formula & symmetry & method & remark & result \\
\hline
IrNa4O4 & I4/m & HSE06 & - & calculated band gap 2.39 eV \\
NbTi2Zr & P-3m1 & r2SCAN & the magnetic order is undecided & largest atomic moment 0.64 μB; magnetisation 0.00 T; size of the spin polarisation at Fermi level 0.00 % \\
Be3CoPd2 & P-3m1 & r2SCAN & - & formation energy -0.44 eV per atom \\
Ni3Mo2N4 & R-3m & r2SCAN & - & volume 9.7 Å³ per atom \\